{"compound": "CuPt", "space_group": "P-6m2", "method": "PET-OMat-S (machine-learned potential)", "lowest zone-center optical phonon frequency (negative if imaginary) [cm^-1]": 94.00}
{"compound": "ordered Hf0.5Zr0.5N", "space_group": "P-6m2", "method": "PBE", "lowest zone-center optical phonon frequency (negative if imaginary) [cm^-1]": 146.2}